First-principles data

According to DFT-PBE, a (010)-oriented surface of orthorhombic NbVP2 (Imm2) (6.6 Å slab) has a work function Φ of 4.3 eV.